DFT results

formula; case; method; remark; q at EF of the electrode [e]; number of electrons transferred from the defect to the electrode (Bader); shortest distance across the vacancy, Hf-Hf [Å]
oxygen vacancy in TiN(001)/amorphous HfO2/TiN(001) capacitor stack with 5.2 nm⁻² of additional oxygen; in a-HfO2, 6.1 Å from the outermost atomic plane of the electrode at interface 1, coordinated by 3 Hf, 8.6×10¹³ cm⁻²; r2SCAN; one site in one model; 2; 0.68; 3.61